DFT results

| Formula | Case | Theory | Remark | Result |
|---|---|---|---|---|
| Si3Ge (P-4m2) with In on 1.04% of the Si sites (3.8×10²⁰ cm⁻³) | ordered alloy, periodic array of neutral dopants, site beside 2 Si and 2 Ge, at the undoped r2SCAN lattice, site symmetry mm2, no spin-orbit coupling | LAK on r2SCAN geometries | the same calculation in HSE06 missed its lab check; another form is close in energy, and other methods may prefer it | c-axis optical mass m*_opt (undoped host, rigid bands, same hole concentration) 0.338 m0; optical effective mass perpendicular to the c axis of the undoped host in the rigid-band approximation at the same hole concentration 0.341 m0 |
| cerium-doped R3m InGaZnO4 with a dopant concentration of 3.1×10²¹ cm⁻³ (25% of the indium sites) | crystal with Ga and Zn in separate layers, periodic array of neutral dopants, at the undoped r2SCAN lattice, no spin-orbit coupling | LAK on r2SCAN geometries | the same calculation in HSE06 missed its lab check; dopant states pin the Fermi level, so the carrier count is an estimate | optical effective mass along the c axis (undoped host, rigid bands, same electron concentration) 0.341 m0; basal-plane (⊥ c) electron conductivity mass of the pristine host under equivalent rigid-band n-type doping 0.339 m0 |